clean Pd(111) surface, C atom (bonded to O and Mo; one of 3 alike) of intact adsorbed Mo(CO)6, coverage 0.95 × 10¹⁴ cm⁻² by RPBE ΔSCF on r²SCAN+rVV10 geometries (remark: not checked against measurements; at best metastable, as a reacted form is lower) → C 1s core-level shift (work function of the adsorbate-free surface added) with respect to C bound to O and Mo in gaseous molybdenum hexacarbonyl -2.37 eV
cubic SiC (No. 216), stretched along [211], otherwise unconstrained by DFT-r2SCAN → transverse strain perpendicular to the loading direction and to [01-1] at 1% tensile strain -0.1 %, transverse strain perpendicular to the loading direction and to [01-1] at 2.5% tensile strain -0.2 %, transverse strain perpendicular to the loading direction and to [01-1] at 5% tensile strain -0.4 %, transverse strain perpendicular to the loading direction and to [01-1] at 7.5% tensile strain -0.6 %, transverse strain perpendicular to the loading direction and to [01-1] at 10% tensile strain -0.9 %, transverse strain perpendicular to the loading direction and to [01-1] at 12.5% tensile strain -1.0 %
Ga-Zn-O in the amorphous phase (Ga:Zn at. ratio 1:1), Zn atom (with a share of the trapped electrons; neighbours O at 1.95, 2.07 and 2.10 Å; nearest metal Ga at 2.43 Å; 1.54 Å from the defect) at an O vacancy (charge 0; the missing O was bonded to 1 Ga and 2 Zn; nearest metals Ga at 1.4 Å, Zn at 1.5 Å, Zn at 1.8 Å, Ga at 3.3 Å and Ga at 3.4 Å) by LAK ΔSCF on r²SCAN geometries (remark: not checked against measurements; a learned potential made the glass) → core-electron binding energy shift ΔCEBE of Zn 2p from the Zn mean in the defect-free film 0.44 eV
near-interface O vacancy complexed with 2 H atoms at o-Hf0.5Zr0.5O2(100)/a-SiO2, d = 3.0 Å from interface 1, in the o-Hf0.5Zr0.5O2 region by TASK (remark: one site in one model; a metastable level in HSE06; the passivant doesn't stay bonded at the defect; its depth differs with its charge; the same calculation in HSE06 missed its lab check) → (+3/+2) charge transition level above the VBM of orthorhombic Hf0.5Zr0.5O2 1.26 eV
hydroxylated MgO(111) surface (13.1 bridging OH/nm²), gain peak (mostly the antisymmetric N-C stretch of CH3 bonded to N) in the infrared difference spectrum (after less before, reacting groups only, field normal to the surface, 20 cm-1 line width) of the step O-H* + Hf(NMe2)4 → O-Hf(NMe2)3* + HNMe2, lateral cell size 0.9 nm² by r²SCAN+rVV10 (remark: such values missed their lab check in r2SCAN+rVV10; the product may have lower forms) → harmonic frequency 1153 1/cm
TaCl5 adsorbed on Si-terminated TaSi2(10-12) precovered with 6.5 I per nm², simulation cell of 1.53 nm² in the surface plane by r²SCAN+rVV10//rev-vdW-DF2 (remark: the same calculation in rev-vdW-DF2 missed its lab check on clean surfaces; the surface itself rearranges; an adsorbed state may be short-lived; the search may have missed a lower arrangement of the layer) → adsorbate binding energy (negative = attractive) -0.59 eV
oxidation of the Si–Ge bond in SiH(GeH3)(OH)-GeH3 (a cluster model of SiGe) by aqueous H2O2 in the presence of NH3, stepwise oxidation mechanism, with 3 additional explicit waters, etchant as a preformed complex at 1 M by ωB97M-V/SMD//B3LYP-D4 (remark: this method missed its lab check; the change with temperature is unreliable; ωB97M-V's barriers for Ge and SiGe are far above those from measured etch rates) → ΔG‡(80 °C, largest rise from reactants or any earlier minimum) 58.1 kJ/mol, log10 k (Eyring, per bond, k in s⁻¹, 80 °C, 1 M preassociated etchant) 4.3
breaking of the Si-N bond by F⁻(aq) in silicon nitride modeled as the cluster Si(NH2)3-NH2, microsolvated by 2 extra waters, 1 mol/L etchant, associative route by B3LYP-D4/C-PCM (remark: this method missed its lab check; ωB97M-V's Si-N barriers are far below those from measured etch rates) → Gibbs free energy at 25 °C of the upper point relative to the lower point (points taken from the ωB97M-V barrier) 79.6 kJ/mol
cubic gallium aluminum phosphide Ga3AlP4 (No. 215), Gd at the Al position, atomically ordered alloy, each species in equilibrium with its pure elemental phase by rev-vdW-DF2 with HSE06 band edges (remark: not converged with the cell's size; the guest's 4f shell is frozen; not checked against measurements) → defect formation energy E^f for a mid-gap Fermi level 0.80 eV, favored charge state for the Fermi level at the gap center 0.00 e
orthorhombic magnesium zinc oxide MgZnO2 (No. 26), C at the O position, ordered alloy structure, 2a position with a local environment of 2 Mg and 2 Zn, site–neighbour distances averaging 1.98 Å by DFT-HSE06 → minimum C–O interatomic distance in charge state +2 1.28 Å, off-center displacement of C (charge state +2) 2.39 Å, minimum C–Zn interatomic distance in charge state 0 1.98 Å, off-center displacement of C (charge state 0) 0.17 Å, minimum C–Zn interatomic distance in charge state -1 1.95 Å, off-center displacement of C (charge state -1) 0.11 Å
gaseous LaI2, name: lanthanum diiodide by binary-encounter-Bethe (BEB) theory on G0W0 levels//ωB97X-D3(BJ) (remark: not checked against measurements) → total electron impact ionisation cross-section at 8 eV 0.741 Å², total electron impact ionisation cross-section at 10 eV 1.73 Å², total electron impact ionisation cross-section at 12 eV 4.74 Å², total electron impact ionisation cross-section at 15 eV 8.61 Å², total electron impact ionisation cross-section at 20 eV 12.8 Å², total electron impact ionisation cross-section at 30 eV 17.1 Å²
TiO2(001) (anatase, hydroxylated, terminal OH at 4.7 nm⁻²), N atom (bonded to H, N and C) of intact adsorbed benzotriazole, coverage 0.78 × 10¹⁴ cm⁻² by r²SCAN on r²SCAN+rVV10 geometries (remark: the real surface's full reconstruction is left out) → Bader charge on N in the ground state -0.88 e, net Bader charge of the core-ionized nitrogen atom, core-hole charge included -0.97 e, screening electrons gained by the adsorbate with the core hole (Bader count, which overstates charge transfer) 0.13
interstitial H beneath the Si-terminated (10-11) surface of hexagonal MoSi2, 1.4 H atoms/nm², lowest-energy site 2.15–4.3 Å below the surface by rev-vdW-DF2 → height of H relative to the top atomic plane of the clean surface -3.31 Å, distance from the hydrogen atom to its nearest silicon neighbor 1.77 Å, distance from the hydrogen atom to its nearest molybdenum neighbor 1.83 Å, Bader charge of the hydrogen atom -0.50 e
bare RuAl(110) surface, ordered monolayer of the alkyne C12H5F17 (R-C≡CH → RCC* + ½ H2, R = 1H,1H,2H,2H-perfluorodecyl), molecular coverage 2.66 nm⁻², 1 per periodic cell by optB88-vdW on rev-vdW-DF2 geometries (remark: not checked against measurements; r2SCAN+rVV10's magnetism here may be an artefact; noisy by about 0.05 eV) → substrate workfunction (WF) before SAM deposition 4.91 eV
PtSe2 under SnSSe (S-Sn-Se from the bottom), AbC AcB-stacked bilayer, stacking sequence read from the bottom up, capital letters denote anions, lattice-matched by strain by optB86b-vdW (remark: not checked against measurements; rough, as the gap is nearly or fully closed) → calculated VBM–CBM gap 0.09 eV
cubic intermetallic OsAl (No. 221), Re diffusing by the vacancy mechanism, Re_Os + V_Os start, lowest-energy pair with Re on the Al site, rich limits from the elemental phases or spontaneous vacancy formation, competing phases ignored by PBEsol on r²SCAN geometries (remark: the same calculation in r2SCAN missed its lab check; an upper bound; diffusion in real samples may be far faster) → E_a for diffusion, equilibrium c_v, Os-rich 4.30 eV, E_a for diffusion, equilibrium c_v, Al-rich 3.59 eV
bare RuO2(110) surface, ordered monolayer of the carboxylic acid C9H18O2 (R-COOH → RCOO* + H*, R = octyl, H* on a surface anion), molecular coverage 3.4 nm⁻², 2 per periodic cell by rev-vdW-DF2 (remark: not checked against measurements; r2SCAN+rVV10's magnetism here may be an artefact; without spin, though the layer may be magnetic) → monolayer formation energy per molecule from the uncoated substrate and the vapor (negative values favorable) -2.92 eV, ΔE_rxn per unit area (vs uncoated surface + gas, negative if exothermic) -9.9 eV/nm²
α-cristobalite SiO2(101) at a coverage of 4.9 NH2 nm⁻², band of the C-C stretch of CH3 bonded to C (mixed with the N-C stretch of CH3 bonded to N; the higher in wavenumber of 2 such; 2 modes per cell) at the reacting site after the step N-H* + Hf(NEtMe)4 → N-Hf(NEtMe)3* + HNEtMe, lateral cell size 1.6 nm² by DFT-PBEsol (remark: not checked against measurements; one of several forms of this termination; the product may have lower forms; rough, from few k-points) → in-plane infrared intensity I_x + I_y per cell 130 km/mol
Ru(C6H6)(tmm) adsorbed on Ru(0001) precovered with 3.1 tmm per nm², 1.59 nm² cell, tmm: trimethylenemethane by rev-vdW-DF2 → r_max(Ru–C), adsorbate-internal bonds 2.25 Å, longest intra-adsorbate C-C bond length 1.44 Å
gas-phase reaction Al(Me-amd)Cl2 → AlCl2 + Me-amd, Me-amd: N,N'-dimethylacetamidinate by a collision-limit estimate on CCSD(T)//PBE0-D3(BJ) with Lindemann falloff (remark: not checked against measurements; the program warned about an electronic state) → upper bound on the rate constant as log10(k/s⁻¹), 300 °C, 100 Pa N2 -27.1
CH3C(CH2)N(ads) → CH2C(CH2)N(ads) + H(ads) on Al/Cu-terminated η2-CuAl(001) in the b < c < a axis setting by rev-vdW-DF2 (remark: the barrier may be too low, as DFT didn't follow the whole path) → d(C–H) at the transition state for the bond being cleaved 2.03 Å, absolute value of the transition-state imaginary frequency, frozen slab 192 1/cm, q_ads(TS), net Bader charge -2.24 e, ΔZPE‡ (forward) -0.17 eV
short-circuited TiN(111)/Hf0.5Zr0.5O2(001)/TiN(111) capacitor with a polar Pca2_1 film and Ti-terminated electrodes, 8 cation planes thick, ordered alloy, rock-salt TiN strained to fit the film, abrupt single-domain model, polarization counted from cubic fluorite, with Al in place of the metal of the electrode's first plane at its top interface, polarized away from the top interface, at the interface that the polarization points away from by r²SCAN+rVV10 (remark: not checked against measurements; the film became distorted at an interface) → interfacial O–Al contact density (O in the film, Al in the electrode) 17.7 per nm², closest O(film)···Al(electrode) contact 1.82 Å, avg. contact length, film O to electrode Al 1.96 Å, interfacial Zr–Al contact density (Zr in the film, Al in the electrode) 10.1 per nm², closest Zr(film)···Al(electrode) contact 2.89 Å, avg. contact length, film Zr to electrode Al 3.18 Å
Ti_Se point defect in suspended monolayer InSe by DFT-HSE06 (remark: the same atoms are lower as another defect; such sites, shapes and spins missed their lab check) → net spin magnetic moment (q = 0) 2 Bohr magnetons, d_NN(Ti–Se), q = 0 2.68 Å, Ti height above the top atomic layer in charge state 0 0.33 Å, Bader charge on Ti (q = 0) 1.09 e, net spin magnetic moment (q = -1) 1 Bohr magnetons, d_NN(Ti–Se), q = -1 2.73 Å
a Ga dangling bond (backed by three N) near the interface of Si3N4 on GaN(1-100), 0.6 Å into the GaN from interface 1 by DFT-HSE06 (remark: one site in one model; this method missed its lab check) → isotropic 69Ga hyperfine parameter at the most spin-polarized atom in charge state 0 3910.0 MHz